Q: What does DFT (r2SCAN) give for BaCaAu2 (P4/mmm)?
A: The formation energy is -0.78 eV/atom.

Q: What does DFT (PBEsol) give for Y$_{4}$CuZn$_{2}$Ga(11$\bar{2}$0) (R$\bar{3}$m, #166) (9.9 Å film)?
A: The E$_{surf}$ is 1.17 J/m^2.

Task: estimate the AM05 result for BaPb$_{2}$Sc$_{4}$O$_{9}$ (R$\bar{3}$m, #166).
Answer: calculated electronic band gap 2.16 eV

Task: estimate the hybrid DFT (HSE06) result for Cs$_{2}$BaCd$_{2}$Te$_{4}$(010) (C2/m, #12) (9.4 Å film).
Answer: electron affinity 2.46 eV